First-principles data

Formula & Space group & Theory & Shear modulus [GPa] & Young's modulus (Y) [GPa] \\
\hline
Ga$_4$MnTi$_2$Zn & P4/mmm & GGA-PBEsol & 80 & 196 \\
Sr2FeO3F & P4/nmm & r2SCAN+U & 51 & 133 \\
Ni$_2$O$_4$Sn & Cmmm & r2SCAN+U & 75 & 189 \\
Mn3SiC & Cmcm & r2SCAN meta-GGA & 91 & 235 \\
beta-O$_5$V$_2$ & P2$_1$/m & r2SCAN+rVV10 & 48 & 115 \\
Co$_4$Sn & I4/m & r2SCAN meta-GGA & 63 & 167 \\
Cu2SiO4 & I-42m & r2SCAN+U & 50 & 131 \\
AuBa$_5$Hf$_2$O$_{18}$ScSrTi$_2$ & Imm2 & r2SCAN meta-GGA & 100 & 250 \\
AlC$_2$Mn$_2$Nb & P6$_3$/mmc & r2SCAN meta-GGA & 118 & 292 \\
Al$_4$As$_8$GaIn$_3$ & P$\bar{4}$2m & r2SCAN meta-GGA & 38 & 96 \\
C$_2$HfNb & R$\bar{3}$m & r2SCAN meta-GGA & 208 & 501 \\
CaF$_6$Mn$_2$ & C2/c & r2SCAN+U & 31 & 83 \\
AlPtSr & P$\bar{6}$m2 & r2SCAN meta-GGA & 16 & 44 \\
HgSr$_2$Tl & Fm$\bar{3}$m & r2SCAN+rVV10 & 18 & 47 \\
F$_2$OSi & Ama2 & r2SCAN meta-GGA & 13 & 32 \\
CuGaMn$_2$ & I4/mmm & r2SCAN meta-GGA & 47 & 122 \\
tetragonal MnFeAs & P4/nmm & r2SCAN meta-GGA & 52 & 132 \\
Ir$_2$Sc$_4$Sn$_4$Zn$_3$ & P$\bar{4}$3m & r2SCAN+rVV10 & 42 & 112 \\
Ca$_2$Cu$_3$Nd$_2$O$_8$ & I4/mmm & r2SCAN meta-GGA & 74 & 190 \\
HgNi$_4$O$_5$ & R$\bar{3}$m & r2SCAN+U & 34 & 97 \\
B$_2$Fe$_8$LuSc & P6/mmm & r2SCAN meta-GGA & 91 & 230 \\
Cu$_2$MnO$_6$SnZn$_2$ & Pm & r2SCAN+U & 33 & 91 \\
CaLaCo2Ni6B2 & Cmmm & r2SCAN meta-GGA & 62 & 161 \\
CaBe4CN2 & P4/mmm & r2SCAN meta-GGA & 99 & 249 \\
CuGa$_2$Mn$_4$Zn & R$\bar{3}$m & r2SCAN meta-GGA & 29 & 79 \\
Ag$_2$Bi$_4$Se$_7$ & R$\bar{3}$m & r2SCAN+rVV10 & 17 & 45 \\
TbFe2SiC & Cmcm & r2SCAN meta-GGA & 84 & 211 \\
Na15Sn4ReO18F2 & P-1 & r2SCAN+rVV10 & 55 & 134 \\
Sb$_2$SiTi$_5$ & Pnma & r2SCAN meta-GGA & 68 & 173 \\
Fe$_4$GeMo$_4$Si$_3$ & Pmn2$_1$ & GGA-PBEsol & 108 & 284 \\
HoY3Cu4Ge4 & P63mc & r2SCAN+rVV10 & 51 & 127 \\
Zn3RuSe8 & R-3 & r2SCAN meta-GGA & 46 & 117 \\